First-principles data

Compound  Symmetry  Method  Result
ZrTiPd  P4/mmm  SevenNet-l3i5 (machine-learned potential)  elastic constant C44 42.72 GPa; Poisson's ratio (Hill average) 0.390; longitudinal speed of sound in a polycrystal 4.879 km/s; transverse speed of sound in a polycrystal 2.071 km/s; elastic Debye temperature 264.8 K
TiTaVRh  F-43m  DFT-PBEsol  elastic constant C44 56.95 GPa; Drude plasma energy (mean over directions) 4.394 eV; resistivity times mean free path, ρλ (mean over directions) 10.09 10⁻¹⁶ Ω m²; Poisson's ratio (Hill average) 0.349; longitudinal speed of sound in a polycrystal 5.318 km/s; transverse speed of sound in a polycrystal 2.563 km/s
TaAl  P63/mmc  PET-OMAD-S (machine-learned potential)  elastic constant C44 106.9 GPa; Poisson's ratio (Hill average) 0.276; longitudinal speed of sound in a polycrystal 5.080 km/s; transverse speed of sound in a polycrystal 2.825 km/s; elastic Debye temperature 366.2 K
Mg2CdZn3Te6  P3m1  MACE-MPA-0+D3(BJ) (machine-learned potential)  elastic constant C44 11.96 GPa; Poisson's ratio (Hill average) 0.351; longitudinal speed of sound in a polycrystal 3.648 km/s; transverse speed of sound in a polycrystal 1.748 km/s; elastic Debye temperature 185.8 K
Ca2Rh3In  R-3m  PET-OMat-S (machine-learned potential)  elastic constant C44 33.53 GPa; Poisson's ratio (Hill average) 0.324; longitudinal speed of sound in a polycrystal 4.591 km/s; transverse speed of sound in a polycrystal 2.345 km/s; elastic Debye temperature 289.9 K
ZrPtS2Te2  P3m1  rVV10  elastic constant C44 7.16 GPa; Poisson's ratio (Hill average) 0.302
MgCd3Se3Te  P3m1  MACE-MPA-0 (machine-learned potential)  elastic constant C44 12.39 GPa; Poisson's ratio (Hill average) 0.339; longitudinal speed of sound in a polycrystal 3.443 km/s; transverse speed of sound in a polycrystal 1.700 km/s; elastic Debye temperature 180.7 K
RbCs2TeH  P4/mmm  MACE-MPA-0 (machine-learned potential)  elastic constant C44 7.38 GPa; Poisson's ratio (Hill average) 0.253; longitudinal speed of sound in a polycrystal 2.642 km/s; transverse speed of sound in a polycrystal 1.518 km/s; elastic Debye temperature 147.2 K
Cs3AuBr2  I4/mmm  MACE-MPA-0 (machine-learned potential)  elastic constant C44 1.85 GPa; Poisson's ratio (Hill average) 0.308; longitudinal speed of sound in a polycrystal 1.762 km/s; transverse speed of sound in a polycrystal 0.928 km/s; elastic Debye temperature 84.35 K
Sc3Pt2Mg  P4/mmm  MACE-MPA-0 (machine-learned potential)  elastic constant C44 44.44 GPa; Poisson's ratio (Hill average) 0.308; longitudinal speed of sound in a polycrystal 3.764 km/s; transverse speed of sound in a polycrystal 1.983 km/s; elastic Debye temperature 245.5 K
In6AlP4As3  R3m  PET-OMat-S (machine-learned potential)  elastic constant C44 26.05 GPa; Poisson's ratio (Hill average) 0.273; Vickers hardness (empirical estimate) 4.497 GPa; longitudinal speed of sound in a polycrystal 4.508 km/s; transverse speed of sound in a polycrystal 2.518 km/s; elastic Debye temperature 278.6 K
La2CoGa  R3m  PET-OMat-S (machine-learned potential)  elastic constant C44 15.25 GPa; Poisson's ratio (Hill average) 0.369; longitudinal speed of sound in a polycrystal 2.350 km/s; transverse speed of sound in a polycrystal 1.069 km/s; elastic Debye temperature 121.2 K
Sc2S2Te  P-3m1  PET-OMat-S (machine-learned potential)  elastic constant C44 35.85 GPa; Poisson's ratio (Hill average) 0.354; longitudinal speed of sound in a polycrystal 4.832 km/s; transverse speed of sound in a polycrystal 2.294 km/s; elastic Debye temperature 269.9 K
ZnIn2SnP4  I-42m  PET-OMat-S (machine-learned potential)  elastic constant C44 45.71 GPa; Poisson's ratio (Hill average) 0.262; longitudinal speed of sound in a polycrystal 4.865 km/s; transverse speed of sound in a polycrystal 2.761 km/s; elastic Debye temperature 313.3 K
FrBaF3  R3c  DFT-PBEsol  elastic constant C44 9.57 GPa; highest zone-centre vibration of the computed cell 379.7 cm⁻¹; Poisson's ratio (Hill average) 0.367; longitudinal speed of sound in a polycrystal 2.853 km/s; transverse speed of sound in a polycrystal 1.309 km/s; elastic Debye temperature 150.8 K
Sr2AgMg  P4/mmm  MACE-MPA-0 (machine-learned potential)  elastic constant C44 17.43 GPa; Poisson's ratio (Hill average) 0.241; longitudinal speed of sound in a polycrystal 3.283 km/s; transverse speed of sound in a polycrystal 1.917 km/s; elastic Debye temperature 195.7 K
ScCuTe2  P-421m  MACE-MPA-0 (machine-learned potential)  elastic constant C44 28.17 GPa; Poisson's ratio (Hill average) 0.282; longitudinal speed of sound in a polycrystal 3.617 km/s; transverse speed of sound in a polycrystal 1.992 km/s; elastic Debye temperature 224.9 K
CsInC2S6  R-3  PET-OMat-S (machine-learned potential)  elastic constant C44 4.13 GPa; Poisson's ratio (Hill average) 0.302; longitudinal speed of sound in a polycrystal 3.269 km/s; transverse speed of sound in a polycrystal 1.741 km/s; elastic Debye temperature 191.9 K
SnSiC  P-3m1  hybrid DFT (HSE06)  elastic constant C44 53.71 GPa; Poisson's ratio (Hill average) 0.220; longitudinal speed of sound in a polycrystal 6.461 km/s; transverse speed of sound in a polycrystal 3.873 km/s; elastic Debye temperature 490.0 K
BaMgTe2  R-3m  PET-MAD-S 1.6 (machine-learned potential)  elastic constant C44 24.38 GPa; Poisson's ratio (Hill average) 0.291; longitudinal speed of sound in a polycrystal 3.639 km/s; transverse speed of sound in a polycrystal 1.975 km/s; elastic Debye temperature 202.6 K
Cd2MgS2Te  P3m1  DFT-PBEsol  elastic constant C44 12.19 GPa; Poisson's ratio (Hill average) 0.360; longitudinal speed of sound in a polycrystal 3.954 km/s; transverse speed of sound in a polycrystal 1.849 km/s; elastic Debye temperature 206.6 K
Hg5SSe2Te2  R3m  Stillinger-Weber (force field)  elastic constant C44 15.61 GPa; Poisson's ratio (Hill average) 0.348; longitudinal speed of sound in a polycrystal 2.950 km/s; transverse speed of sound in a polycrystal 1.423 km/s; elastic Debye temperature 154.0 K
Sn3Si5  R3m  PET-MAD-S 1.6 (machine-learned potential)  elastic constant C44 30.07 GPa; Poisson's ratio (Hill average) 0.280; Vickers hardness (empirical estimate) 4.897 GPa; longitudinal speed of sound in a polycrystal 5.091 km/s; transverse speed of sound in a polycrystal 2.813 km/s; elastic Debye temperature 318.5 K
In6P2AsSb3  P3m1  DFT-PBEsol  elastic constant C44 20.75 GPa; Poisson's ratio (Hill average) 0.294; Vickers hardness (empirical estimate) 3.633 GPa; longitudinal speed of sound in a polycrystal 3.894 km/s; transverse speed of sound in a polycrystal 2.104 km/s; elastic Debye temperature 224.2 K